Within PBEsol, NbVO5(100) [P4/nmm, No. 129] (13.5 Å film) is found to have a valence band maximum below the vacuum level of 7.52 eV.
Within vdW-DF, La2ZnPtO6(010) [P21/c, No. 14] (11.4 Å film) is found to have a valence band maximum below the vacuum level of 5.24 eV.
Sr2ZnPAs(100) [P21/m, No. 11] (7.0 Å film) was studied in r2SCAN, where its valence band maximum below the vacuum level equals 3.21 eV.
Within HSE06, KTlCu2Cl4(010) [I222, No. 23] (11.0 Å film) is found to have a valence band maximum below the vacuum level of 6.81 eV.
MgHg2Se3(100) [Imm2, No. 44] (10.8 Å film) was studied in WC, where its valence band maximum below the vacuum level equals 5.56 eV.
V_Hf^0 (site 2 of 3) in a sheet of Hf3TiS5Se3 (36-atom cell) was studied in PBEsol (remark: doubtful), where its valence band maximum below the vacuum level equals 5.71 eV.
A thin (010)-oriented layer of caesium selenide (Cs2Se) (about 10 Å thick) was studied in r2SCAN, where its valence band maximum below the vacuum level equals 2.57 eV.
Within HLE17, SrHN(110) [I4mm, No. 107] (7.9 Å film) (remark: doubtful: the cell's symmetry or starting geometry may have kept it from a lower structure) is found to have a valence band maximum below the vacuum level of 3.03 eV.
Within rVV10, a sheet of ZrSn4S10 [C2/m] (1 layer) is found to have a valence band maximum below the vacuum level of 6.76 eV.
CdHg2Zn2Te5(010) [R3m, No. 160] (8.9 Å film) was studied in mBEEF, where its valence band maximum below the vacuum level equals 5.49 eV.
A two-dimensional crystal of Hf3TiS4Se4 [Pm, No. 6] (1 layer) was studied in r2SCAN+D3(BJ), where its valence band maximum below the vacuum level equals 6.02 eV.
Within EV93, LaYO4(010) [Cm, No. 8] (7.9 Å film) is found to have a valence band maximum below the vacuum level of 3.46 eV.